First-principles data

Formula; Space group; Case; Method; Result
F2Hg; Pnma; -; HSE06; "unit-cell parameter a 5.880 Å; b 3.797 Å; c 7.473 Å; crystallographic density Dx 9.498 g/cm³; nearest-neighbor distance averaged over all atoms 2.265 Å; minimum distance from F to its nearest neighbors 2.242 Å"
Zr2TiGeO8; Imm2; -; HSE06; "unit-cell parameter a 6.608 Å; b 6.628 Å; c 6.183 Å; crystallographic density Dx 5.285 g/cm³; nearest-neighbor distance averaged over all atoms 1.934 Å"
RuPdGaAl; F-43m; -; r2SCAN; "unit-cell parameter a 6.027 Å; crystallographic density Dx 9.229 g/cm³; nearest-neighbor distance averaged over all atoms 2.610 Å"
Cd2Te3Zn; P3m1; +0.5% isotropic strain within the (0001) plane; HSE06; "unit-cell parameter a 4.560 Å; c 11.13 Å; crystallographic density Dx 5.575 g/cm³; nearest-neighbor distance averaged over all atoms 2.755 Å; minimum distance from Zn to its nearest neighbors 2.663 Å; longest Zn–X distance (X = first-shell neighbor) 2.747 Å"
B2La2NiPdRh4; I4/mmm; -1.5% [001] uniaxial strain; r2SCAN; "unit-cell parameter a 6.058 Å; c 8.274 Å; crystallographic density Dx 9.581 g/cm³; nearest-neighbor distance averaged over all atoms 2.262 Å; minimum distance from Ni to its nearest neighbors 1.976 Å; longest Ni–X distance (X = first-shell neighbor) 1.976 Å"
Ru2VZn; P4/mmm; pressure: 4 GPa; r2SCAN; "unit-cell parameter a 2.975 Å; c 5.913 Å; crystallographic density Dx 10.10 g/cm³; nearest-neighbor distance averaged over all atoms 2.560 Å; minimum distance from Ru to its nearest neighbors 2.548 Å; longest Ru–X distance (X = first-shell neighbor) 3.038 Å"
Al6WO12; R-3; at 4 GPa; r2SCAN; "unit-cell parameter a 8.558 Å; c 8.001 Å; crystallographic density Dx 5.278 g/cm³; nearest-neighbor distance averaged over all atoms 1.857 Å; minimum distance from O to its nearest neighbors 1.833 Å; longest O–X distance (X = first-shell neighbor) 2.006 Å"
Cu10SnGe; C2/m; at 3 GPa; r2SCAN; "unit-cell parameter a 7.573 Å; b 7.569 Å; c 5.505 Å; crystallographic density Dx 9.255 g/cm³; nearest-neighbor distance averaged over all atoms 2.514 Å; minimum distance from Sn to its nearest neighbors 2.606 Å"
GeLi2Te3; Imm2; -; HSE06; "unit-cell parameter a 4.272 Å; b 13.16 Å; c 6.441 Å; crystallographic density Dx 4.304 g/cm³; nearest-neighbor distance averaged over all atoms 2.617 Å"
ordered Sc0.5In0.5N; P3m1; -3% [1-100] uniaxial strain; r2SCAN; "unit-cell parameter a 3.484 Å; c 5.552 Å; crystallographic density Dx 5.234 g/cm³; nearest-neighbor distance averaged over all atoms 2.113 Å; minimum distance from In to its nearest neighbors 2.149 Å; longest In–X distance (X = first-shell neighbor) 2.181 Å"
AuB4Ba2Ir2Rh; C222; -; r2SCAN; "unit-cell parameter a 5.487 Å; b 11.82 Å; c 5.485 Å; crystallographic density Dx 9.359 g/cm³; nearest-neighbor distance averaged over all atoms 2.349 Å"
PdRb2Se2; Immm; -; r2SCAN; "unit-cell parameter a 3.807 Å; b 7.667 Å; c 10.15 Å; crystallographic density Dx 4.882 g/cm³; nearest-neighbor distance averaged over all atoms 2.904 Å; mean bond length at the Pd site for 4-fold coordination 2.506 Å"
Ga3InP2Sb2; P-4m2; -; HSE06; "unit-cell parameter a 4.179 Å; c 11.82 Å; crystallographic density Dx 5.060 g/cm³; nearest-neighbor distance averaged over all atoms 2.524 Å; minimum distance from P to its nearest neighbors 2.445 Å; longest P–X distance (X = first-shell neighbor) 2.564 Å"
ClFO6S2Sc2; Pm; -; r2SCAN; "unit-cell parameter a 4.894 Å; b 6.528 Å; c 6.065 Å; crystallographic density Dx 2.622 g/cm³; nearest-neighbor distance averaged over all atoms 1.713 Å; β (conventional cell) 95.76 deg"
Co2GaAl; P4/mmm; -; r2SCAN; "unit-cell parameter a 2.835 Å; c 5.651 Å; crystallographic density Dx 7.842 g/cm³; nearest-neighbor distance averaged over all atoms 2.452 Å"
AgCuFr2Te4Ti; C222; -; HSE06; "unit-cell parameter a 6.592 Å; b 15.60 Å; c 6.342 Å; crystallographic density Dx 5.988 g/cm³; nearest-neighbor distance averaged over all atoms 2.938 Å"